DFT results

Compound & Symmetry & System & Method & Remark & Result \\
\hline
HfAs2(210) & Pnma, no. 62 & - & r2SCAN & - & non-dissociative N2 adsorption energy with the r2SCAN functional -0.62 eV \\
Ho3Cu3Sb4 & I-43d, no. 220 & - & r2SCAN & - & shear modulus 56 GPa; Young modulus 138 GPa \\
Sc3TiO6 & R-3 & (11-23) surface & r2SCAN+rVV10 & may be polar & surface energy σ 1.57 J/m^2 \\
clinobarylite (BaBe2Si2O7) & - & (010) face & r2SCAN & about 0.6 eV less on a face of like energy & electron affinity at the semilocal level 0.32 eV; ionization potential (semilocal DFT) 6.94 eV \\
PdAg40Au15 & P1, no. 1 & - & r2SCAN & - & heat of formation -0.05 eV atom⁻¹ \\
BaSn3S4 & Pm, no. 6 & - & HSE06 & - & computed direct gap Eg^dir 1.28 eV \\
Ba3U2N6 & I4/mmm & - & r2SCAN & - & computed direct gap Eg^dir 0.08 eV \\
TaPt6Zn & Fm-3m & face: (1 0 0) & r2SCAN & - & average surface energy γ_avg of the Wulff particle 2.04 J/m^2; flatness of the crystal's equilibrium form 1; degree of elongation of the equilibrium particle shape 1; Wulff shape sphericity Ψ 0.94; E_form (5 nm NP) -0.349 eV atom⁻¹; contribution of {100} to the surface area of the equilibrium crystal shape (ECS) 6 % \\
Ga2AlAsTe3 & Cm, no. 8 & - & r2SCAN+rVV10 & - & shear modulus 27 GPa; Young modulus 67 GPa \\
TlSc11Al12N24(12-1) & Pm, no. 6 & - & r2SCAN & - & surface energy σ 1.76 J/m^2 \\
Tb2Er3Ge4 & P21/c & - & r2SCAN & - & mass per unit volume 8.70 g/cc; decomposition energy (negative if stable) -8 meV/atom; electronic density of states at the Fermi level N(EF) 0.41 per eV per atom \\
Hf2ZrC2(0001) & R-3m, no. 166 & - & r2SCAN & on (0001), next to Hf & DFT-r2SCAN reaction barrier for NH3 dissociation from the adsorbed molecular precursor 0.27 eV; r2SCAN energy of NH3 fragments coadsorbed on neighboring sites -3.59 eV; ETS for NH3 dissociation in r2SCAN -0.696 eV \\
Ti2Co11 & R-3m, no. 166 & - & r2SCAN & - & cell volume per atom 11.7 Å3/atom \\
CrTa11N12 & R32, no. 155 & - & PBEsol & - & bulk modulus B0 353 GPa \\
Ti6N & P-31c, no. 163 & - & r2SCAN & - & cell volume per atom 15.4 Å3/atom \\
Ba6IrPd2 & Pnnm, no. 58 & - & r2SCAN & the magnetic order is undecided & largest atomic magnetic moment 0.01 μ_B; saturation magnetic polarisation Js 0.01 T; Fermi-level spin polarization magnitude 25 % \\
perovskite LaInO3 & - & Mg interstitial (Mg_i) & r2SCAN & with the framework broken & single-atom magnesium binding energy in the host -2.69 eV \\
HfTi2Ge(010) & Cmcm, no. 63 & - & the study of adsorption in HSE06+D4 (starting from r2SCAN's structures) & - & H* adsorption energy ΔE_ads (hybrid DFT, HSE06+D4) -0.65 eV \\
Fe2Co2Al & R-3m, no. 166 & - & r2SCAN & - & magnetization M 1.70 Bohr magnetons per atom \\
Ti5Sn2C3 & R-3m, no. 166 & - & r2SCAN & - & bulk modulus B0 161 GPa \\
Ag2TeSe3 & Cc & (001) surface & r2SCAN+rVV10 & - & surface energy σ 0.49 J/m^2 \\
Na2PdF5 & P21/c, no. 14 & - & r2SCAN+rVV10 & - & magnetization M 0.00 Bohr magnetons per atom \\
ordered LiTa0.125Nb0.875O3 & R3, no. 146 & substitutional Ti on the Ta site (Ti_Ta) & r2SCAN, against HSE06's band edges & - & donor energy level below the bottom of the conduction band 3.79 eV; acceptor CTL w.r.t. VBM 1.24 eV; ionisation energy of the defect's deepest level with respect to the closer band edge 1.24 eV \\
Pb16PtZr12Ti3O48 & P1 & - & r2SCAN & - & heat of formation -2.56 eV atom⁻¹ \\